r2SCAN+rVV10 predicts that the polar Pca2₁ phase of ZrO2 with 12.5 cat.% Sc and compensating vacancies on 3.12% of O sites (stress-free, Zr28Sc4O62 SQS supercell, one configuration) (remark: the polar phase is strongly distorted) has an effective coordination of Sc atoms of 6.2, a d_mean(Sc), bond length of 2.136 Å, an effective coordination of Zr atoms of 6.6, a d_mean(Zr), bond length of 2.139 Å, an effective coordination of O atoms of 3.4 and a d_mean(O), bond length of 2.140 Å. rev-vdW-DF2 on r2SCAN+rVV10 geometries predicts that one molybdenum atom on an unsupported 1H-MoS2 monolayer with two neighbouring columns of sulfur removed (remark: the same calculation in r2SCAN+rVV10 missed its lab check) has an E_bind at the most favourable binding site, free-atom reference, positive when bound of 5.58 eV and an energy of the most strongly bound site measured from the adatom state on the pristine sheet of -3.88 eV. transition-state theory on optB88-vdW//r2SCAN+rVV10 gives the reaction C5HF6O2* + H2 → Hhfac + H* at a full inhibitor layer of hexafluoroacetylacetone (enol) (bound by Hhfac → C5HO2F6* + ½ H2; 2.7 per nm²) on clean copper (111) surface (supercell area 1.48 nm², p_gas = 10 Pa) (remark: r2SCAN+rVV10 missed its lab check on layers' densities and losses) an Ea for desorption of the gaseous product (Arrhenius, 250 °C) of 0.91 eV and a log10(k_des/s⁻¹) of the gaseous product at 250 °C of 8.7. RPBE//rev-vdW-DF2 predicts that the reaction of adsorbed Al(CH3)2Cl2 with adsorbed Ti(CH3)Cl2 to give adsorbed Ti(CH3)2Cl2 and adsorbed Al(CH3)Cl2 on Al-terminated γ-TiAl(110) (remark: may include the slab's own magnetism; only an estimate, as no saddle converged) has an energy barrier measured from the isolated adsorbed reactants of 1.05 eV. r2SCAN predicts that Au_Ir at the ISF on the (111) plane in Ir in Fm-3m, No. 225 has a gold Bader net charge at the nearest site to the fault plane of -0.12 e, a distance between gold and its closest atom, for Au on the site nearest the fault plane of 2.762 Å, a Q_Bader(Au), far from the fault of -0.12 e, a shortest bond length of Au in the bulk-like region away from the fault of 2.76 Å and a relaxation volume at a bulk-like site far from the fault plane of 2.9 Å³. LC-ωPBE-D3(BJ)/SMD//B3LYP-D4 with no outer waters and a literature proton hydration energy predicts that the aqueous half-reaction [RuO(H2O)5]²⁺ + e⁻ ⇌ [Ru(OH)2(H2O)4]⁺ (remark: the same calculation in ωB97M-V/SMD missed its lab check; the method's mean absolute error on like measurements is 0.44 V) has an E⁰ vs. standard hydrogen electrode of 1.14 V. r2SCAN gives P incorporated on the Si sublattice in HfSiO4 in I41/amd, No. 141 (charge +1, atom: Si with 4 O at 1.62 to 1.63 Å, 3.6 Å from the defect) a net Bader charge on Si in the ground state of 3.19 e and a Bader charge difference Δq of Si (defective minus pristine crystal) of 0.00 e. optB88-vdW//rev-vdW-DF2 gives the decomposition of surface-bound CH3C(CH2)(CH3)NH2 to surface-bound CH3C(CH)(CH3)NH2 and hydrogen adatom on Ni(111) (remark: not checked against measurements) a ΔE_rxn (species adsorbed separately) of -0.21 eV. r2SCAN predicts that an O vacancy holding one H in amorphous In-Zn oxide (In:Zn = 5:1) (charge +1, with H bonded to In at 2.02 Å, In at 2.13 Å, In at 2.40 Å, and 2.56 Å from the nearest O) (remark: a learned potential made the glass; this method's wavenumbers just missed their lab check) has an ω_max of H (harmonic) of 1191 cm^-1 and a H Bader charge of -0.52 e. PBEsol predicts that WGe2 in Pnma, No. 62 (r2SCAN-relaxed structure, b < a < c) has a ρλ along the a axis at constant λ of 75.1 ×10⁻¹⁶ Ω m², a b-axis ρ₀λ figure of merit in the constant-mean-free-path approximation of 46.3 ×10⁻¹⁶ Ω m², a ρλ along the c axis at constant λ of 69.2 ×10⁻¹⁶ Ω m² and a resistivity-mean free path product ρλ in the constant-λ approximation (from the orientationally averaged conductivity) of 60.8 ×10⁻¹⁶ Ω m². PBEsol predicts that randomly distributed C interstitials in NiAl in Pm-3m, No. 221 (6.1 defects/100 lattice sites, MLIP-chosen starting site) (remark: the interstitials may not be on their most stable site; many interstitials left their starting site) has an atomic RMSD from ideal lattice sites of 0.19 Å, a largest principal strain against the perfect crystal at equal volume (in any cell, uncertain by up to 2 points) of 2.2 %, an average number of aluminum atoms coordinating an interstitial of 3.9 and an average number of nickel atoms coordinating an interstitial of 2.1. RPBE//r2SCAN+rVV10 predicts that the reaction C-H* + MoO2Cl2 → C-MoO2Cl* + HCl (ligand exchange on a hydrogen-ended surface) on diamond(111), with one H on each top C atom (0.88 nm² surface cell) (remark: not checked against measurements) has an energy of adsorption before reaction, with negative values for bound states of 0.09 eV, a ΔE_rxn from the separated reactants to the separated products of 2.39 eV, a product-complex energy relative to the separated reactants (products adsorbed, not yet desorbed) of 2.39 eV and a desorption energy of the gas-phase product of 0.00 eV.